Calculated properties

revPBE+D3(BJ) predicts that SeS2 [C2] (at 4 GPa) (remark: doubtful) has an electron effective mass of 0.19 mₑ.

GGA-PBE gives InGaSc2N4 [R3m] ((0001) in-plane biaxial strain of -1.5%) an electron effective mass of 0.22 mₑ.

DFT-LDA predicts that AlB5P6 [Amm2] has an electron effective mass of 0.17 mₑ.

DFT-LDA predicts that WMoS3Se [P3m1] ((0001) in-plane biaxial strain of +1.2%) has an electron effective mass of 0.36 mₑ.

WC predicts that tetragonal BaO2 [I4/mmm] (+1% uniaxial strain along [100]) has an electron effective mass of 0.55 mₑ.

GGA-PBE predicts that YTaO4 [P-4m2] (remark: doubtful) has an electron effective mass of 0.67 mₑ.

DFT-LDA gives InGaAl2N4 [P-42m] ((100) in-plane biaxial strain of +4.5%) an electron effective mass of 0.20 mₑ.

DFT-LDA predicts that Rb3BrI2 [P4/mmm] has an electron effective mass of 0.27 mₑ.